Simulation summary

Ca2NCl in R-3m by DFT-r2SCAN -> calculated band gap E_g 2.71 eV
Mg2GeO4 in Fd-3m, no spin by DFT-r2SCAN -> calculated band gap E_g 4.13 eV; vs lab value: Mg2GeO4 (spinel, Fd-3m): optical gap 5.1 eV (film, spectroscopic ellipsometry)
Ba3InAs3 in Pnma, No. 62 by DFT-HSE06 -> calculated band gap E_g 1.05 eV
HgZn2Se3 in Cc, No. 9 by DD-RSH-CAM with spin-orbit coupling -> calculated band gap E_g 1.75 eV
MgGe2O5 in Cmcm, No. 63 by DD-r2SCANH with spin-orbit coupling -> calculated band gap E_g 5.86 eV
BeAl2SiN4 in I-42m, No. 121 by GW (G₀W₀@r2SCAN) -> calculated band gap E_g 5.51 eV
LaRhTeO6 in P312, No. 149 by DFT-HSE06 -> calculated band gap E_g 4.03 eV
AgInSiSe4 in I-4, No. 82 by TASK -> calculated band gap E_g 2.38 eV